DFT results

formula, space group, case, functional, largest long-lived d-shell local moment in the paramagnetic state [Bohr magnetons], largest unscreened (instantaneous) d-shell local moment [Bohr magnetons]
Co2FeAl, Fm-3m, "Li substituting for Co, 6.25% Li", PBEsol+DMFT, 2.530, 2.749